DFT results

When Y<sub>2</sub>Au<sub>3</sub>Si (space group R-3m) is calculated with r2SCAN+SOC, the electronic DOS in a window of about ±0.2 eV centered on the Fermi energy is 0.511 states/eV per atom.

We ran rVV10 on Sn<sub>2</sub>PtSeS<sub>5</sub> (space group Cm) and found that its orientationally averaged effective hole mass (harmonic average) is 0.382 m_e, its shear modulus (VRH average) is 20.64 GPa, its VRH Young's modulus is 52.30 GPa, its highest phonon frequency at q = 0 for the cell used in the calculation is 304.5 cm-1, its E<sub>mix</sub> (ref. Sn<sub>2</sub>PtSe<sub>6</sub> and Sn<sub>2</sub>PtS<sub>6</sub>, both P-31m) is 2.518 meV per atom and its Poisson's ratio (Hill) is 0.267.

We ran r2SCAN on KNaCdO2 (space group C2/m) (on the lattice of RbNaCdO2) (remark: without LO-TO splitting) and found that its highest phonon wavenumber at q = 0 (without LO–TO splitting) is 480 cm-1.

When TaZr2Mn (space group Immm) (on the lattice of TaNb2Mn) is calculated with MACE-MPA-0 (machine-learned potential), the lowest zone-center optical phonon frequency (negative if imaginary) is 79.81 cm-1.